{"formula": "Rb2SrZn2S4", "sg": "C2/m", "xc": "GGA-PBEsol", "avg. NN distance at the Sr site (10 neighbors) [Å]": 3.148}